Simulation summary

When NbV3C4 [Pmm2, No. 25] is calculated with v2-sregTM, the calculated band gap is 0.00 eV.
When Sc2CuAgSe4 [Cm, No. 8] (pressure: 3 GPa) is calculated with PBEsol (remark: doubtful), the static dielectric constant ε0 is 20.6.
We ran GAM on Be2CdZnS4 [P3m1, No. 156] and found that its reciprocal of the direction-averaged inverse hole effective mass is 0.711 m_0, its G_VRH is 32.97 GPa, its Young's modulus E in the Hill approximation is 85.02 GPa, its C11 is 105.5 GPa and its C12 is 44.92 GPa.
We ran r²SCAN on CuIn2PSe2 [I-4m2, No. 119] and found that its formation energy per atom is -0.49 eV per atom.
We ran HSE06 on Li2MgZnH6 [R3, No. 146] (pressure: 6 GPa) and found that its mean atomic volume is 7.9 Å³/atom.
When La2SeF2Cl2 [R-3m, No. 166] is calculated with r²SCAN+D3(BJ), the frequency of the lowest Γ-point optical mode (negative values denote imaginary frequencies) is 55.74 cm-1.
When Cs2Ga2As2O [C2/m, No. 12] (shear strain of +6.75% between the [100] and [010] directions) is calculated with PBEsol+D3, the energy difference ΔE with respect to the unstrained lattice is 8.040 meV atom⁻¹ and the τ_shear is 1.481 GPa.
We ran vdW-DF-cx+U on MgZn2Te3 [Pmn21, No. 31] and found that its calculated band gap is 1.67 eV.
We ran r²SCAN on MnFeF6 [R-3] (remark: not the ground state; without LO-TO splitting) and found that its highest-frequency Γ mode without LO–TO splitting is 573 cm-1.
We ran r²SCAN+SOC on CsRbThSrS4 [P2/m, No. 10] and found that its mean atomic volume is 31.6 Å³/atom.
When CaCuAl [P4/nmm, No. 129] is calculated with PBEsol (remark: without LO-TO splitting), the highest-frequency Γ mode without LO–TO splitting is 299 cm-1.
We ran r²SCAN+D3(BJ) on ordered Ga1.5Al0.5O3 [R-3, No. 148] and found that its formation energy per atom is -2.38 eV per atom.
When antifluorite dimagnesium carbide (+3% biaxial strain in (001), no Poisson relaxation) is calculated with DD-r²SCANH, the calculated band gap is 1.50 eV.
When TaW4 [R-3m] (+2% biaxial strain in the (11-20) plane, other dimensions held) is calculated with r²SCAN (remark: without LO-TO splitting), the highest-frequency Γ mode without LO–TO splitting is 192 cm-1.
We ran MACE-MPA-0 (machine-learned potential) on BaCaIr2Ge6 [Amm2, No. 38] (pressure: 3 GPa) and found that its mean atomic volume is 20.3 Å³/atom.
When Hf2PdAu3 [P4mm] is calculated with HSE06 (remark: doubtful: it includes the strain energy of another functional's geometry), the formation energy per atom is -0.76 eV per atom.
When Sc2InC [R-3m, No. 166] is calculated with PBEsol (remark: without LO-TO splitting), the highest-frequency Γ mode without LO–TO splitting is 503 cm-1.
When TiSn [P63/mmc] is calculated with AM05, the frequency of the lowest Γ-point optical mode (negative values denote imaginary frequencies) is 115.4 cm-1.
We ran r²SCAN+SOC on Au2Ge2BiSb [Pm, No. 6] (under uniaxial strain of -1% in the [001] direction) and found that its DOS near EF (about ±0.2 eV) is 0.428 states/eV per atom.
When SrCuAgSiSSe3 [P1, No. 1] is calculated with r²SCAN, the volumetric mass density is 4.970 g/cm³, the average nearest-neighbor distance is 2.395 angstrom, the a is 6.207 angstrom, the lattice constant b is 6.270 angstrom, the c lattice constant is 6.277 angstrom and the average distance from the Si site to its 4 nearest neighbors is 2.247 angstrom.
We ran MACE-MPA-0 (machine-learned potential) on Au2SnSb [R-3m, No. 166] and found that its frequency of the lowest Γ-point optical mode (negative values denote imaginary frequencies) is 70.61 cm-1.
When NiNbVO6 [P1, No. 1] is calculated with HSE06, the mean atomic volume is 11.6 Å³/atom.
When Zr2TaRu6In3 [Cmmm, No. 65] is calculated with HSE12s, the mean atomic volume is 16.3 Å³/atom.
When Ba3Sn2S7 [I4/mmm, No. 139] is calculated with r²SCAN, the formation energy per atom is -1.45 eV per atom.
When InAl2NP2 [Imm2, No. 44] (+3% (001) biaxial strain) is calculated with r²SCAN, the calculated smallest direct gap is 1.352 eV.
We ran TM on SrMgPt2Si2 [P-3m1, No. 164] and found that its formation energy per atom is -0.80 eV per atom.
We ran LDA on La2Ge2Se [R-3m, No. 166] (shear strain of +2.25% between the [0001] and [11-20] directions) (remark: without LO-TO splitting) and found that its highest-frequency Γ mode without LO–TO splitting is 197 cm-1.
We ran PET-OMat-S (machine-learned potential) on ordered Sc0.75Ga0.25N [Pmmm, No. 47] (+0.8% (010) biaxial strain) and found that its mean atomic volume is 11.3 Å³/atom.
When Sc2CoAg [P4/mmm, No. 123] (pressure: 6 GPa) is calculated with r²SCAN, the relative volume variation is -5.666 %.
When Pt5S3Se5Te2 [P3m1, No. 156] (-1% (0001) biaxial strain) is calculated with LDA, the DOS near EF (about ±0.4 eV) is 0.294 states/eV per atom.
When hcp cadmium metal [P63/mmc, No. 194] (pressure: 6 GPa) is calculated with r²SCAN (remark: doubtful: the k-mesh, or the interpolation on it, may be too coarse), the DOS near EF (about ±0.2 eV) is 0.269 states/eV per atom, the ⟨vF⟩ is 11.93 10⁵ m/s, the isotropically averaged Drude plasma energy is 8.356 eV, the ħω_p,ab is 7.233 eV, the bare c-axis plasma frequency ωp,c is 10.24 eV and the (ρλ)_avg over directions is 10.45 10⁻¹⁶ Ω m².
When Cs4BeAs2 [R-3m, No. 166] is calculated with r²SCAN+D3(BJ)-ATM, the average electron effective mass is 0.34 m_0.